Calculations on an O atom (bonded to 1 In, 2 Ga and 1 Zn; 3.89 Å from the defect) at interstitial H (charge +1; as a hydroxyl; nearest metals Ga at 2.4 Å, Zn at 2.5 Å, In at 2.9 Å, Zn at 2.9 Å and Zn at 3.0 Å) in amorphous InGaZnO4 of low density (5.24 g/cm³) with r²SCAN (remark: such values missed their lab check; a learned potential made the glass; includes a lasting rearrangement of the glass; the sign means little, as η is near 1) yield a quadrupole coupling C_Q of ¹⁷O of -2.61 MHz and a field-gradient asymmetry η of 0.93.